First-principles data

| Crystal | System | Method | Remark | Result |
|---|---|---|---|---|
| reaction CH3OH* → CH3* + OH* on Ru(0001) precovered with 3.1 Me-amd per nm² | 1.59 nm² cell, Me-amd: N,N'-dimethylacetamidinate | harmonic transition-state theory on RPBE//rev-vdW-DF2 | the barrier may be too low, as DFT didn't follow the whole path; the reactant is unbound in this method, so this means little | log10 of the forward rate constant in s⁻¹ (200 °C) -10.2; log10 of the forward rate constant in s⁻¹ (300 °C) -6.3; log10 of the forward rate constant in s⁻¹ (400 °C) -3.5 |
| surface reaction H2(ad) → 2 H(ad) on Ir(111) with coadsorbed cyclopentadienyl at 2.5 nm⁻² | cell cross-section 1.61 nm^2 | harmonic transition-state theory on r2SCAN+rVV10//rev-vdW-DF2 | the same calculation in rev-vdW-DF2 missed its lab check on clean surfaces' barriers; the saddle is mainly another motion than the bond's breaking | log10 of the forward rate constant in s⁻¹ (200 °C) 10.5; log10 of the forward rate constant in s⁻¹ (300 °C) 10.7; log10 of the forward rate constant in s⁻¹ (400 °C) 10.9; log10 of the backward rate constant in s⁻¹ (300 °C, per site at unit coverages) 3.6; log10 of the reaction probability per collision from the gas (300 °C, if the layer doesn't block it) -1.5 |